{"compound": "tetragonal NbMo₂", "space_group": "I4/mmm", "method": "DFT (PBEsol)", "elastic Debye temperature [K]": 431.8}
{"compound": "orthorhombic Ta₂RuNi₅", "space_group": "Cmmm", "method": "r2SCAN meta-GGA", "elastic Debye temperature [K]": 442.4}
{"compound": "orthorhombic Sc₂Pt₄AlGe", "space_group": "Amm2", "method": "DFT (PBEsol)", "elastic Debye temperature [K]": 296.1}
{"compound": "tetragonal ordered CdS₀.₅Te₀.₂₅Se₀.₂₅", "space_group": "I-4", "method": "HSE06 hybrid DFT", "elastic Debye temperature [K]": 196.8}
{"compound": "monoclinic Pt₃AgCu₈", "space_group": "C2/m", "method": "DFT (PBEsol)", "elastic Debye temperature [K]": 301.6}
{"compound": "monoclinic Sr₄Ca₃Au₂", "space_group": "C2/m", "method": "DFT (PBEsol)", "elastic Debye temperature [K]": 135.2}
{"compound": "rhombohedral Zr₄CuAu₃AlGa₃", "space_group": "R3m", "method": "r2SCAN meta-GGA", "elastic Debye temperature [K]": 316.1}
{"compound": "orthorhombic Mn₅FeGeGa", "space_group": "Amm2", "method": "SevenNet-0 (machine-learned potential)", "elastic Debye temperature [K]": 289.3}
{"compound": "tetragonal BeCu₂Br₄", "space_group": "I-42m", "method": "DFT (PBEsol)", "elastic Debye temperature [K]": 198.0}
{"compound": "monoclinic Ni₂AuAgSn₄", "space_group": "C2/m", "method": "DFT (PBEsol)", "elastic Debye temperature [K]": 253.2}
{"compound": "orthorhombic RhIr₃", "space_group": "Fmmm", "method": "r2SCAN meta-GGA", "elastic Debye temperature [K]": 458.4}
{"compound": "YScZr6Cu4", "space_group": "I4mm", "method": "HSE06 hybrid DFT", "elastic Debye temperature [K]": 321.7}
{"compound": "monoclinic Zn₃Sb₂O₆", "space_group": "P2₁/c", "method": "SevenNet-0+D3(BJ) (machine-learned potential)", "elastic Debye temperature [K]": 237.9}
{"compound": "Hg4SeS3", "space_group": "Cm", "method": "MACE-MPA-0 (machine-learned potential)", "elastic Debye temperature [K]": 151.4}
{"compound": "tetragonal ordered Hf₀.₅Ti₀.₅O₂", "space_group": "I4₁md", "method": "DFT (PBEsol)", "elastic Debye temperature [K]": 564.0}
{"compound": "monoclinic MgSc₂In", "space_group": "C2/m", "method": "DFT (PBEsol)", "elastic Debye temperature [K]": 352.4}